First-principles data

r2SCAN+SOC run on ordered Ta0.5Nb0.5B2 (#191) finished: volume per atom = 9 Å³ per atom
r2SCAN meta-GGA run on Fe2Co2Cu5Au3 intermetallic (#8), -0.5% biaxial strain parallel to (001) finished: volume per atom = 13 Å³ per atom
DFT (PBEsol) run on Ge2Bi2Te5 (#1), ordered P1 structure with 61% unlike-atom pairs finished: volume per atom = 31 Å³ per atom
r2SCAN meta-GGA run on V2Cu3 intermetallic (#139) finished: volume per atom = 12 Å³ per atom
PET-OMat-S (machine-learned potential) run on iron silicide (Fe5Si) (#123) finished: volume per atom = 11 Å³ per atom
PET-OMat-S (machine-learned potential) run on ordered ZrTe0.5Se0.5 (#11) finished: volume per atom = 22 Å³ per atom
DFT (PBEsol) run on MgCuAgZn6 intermetallic (#8), +1.5% biaxial strain parallel to (010) finished: volume per atom = 15 Å³ per atom
DFT-LDA run on tungsten molybdenum silicide (WMo4Si3) (#140) finished: volume per atom = 14 Å³ per atom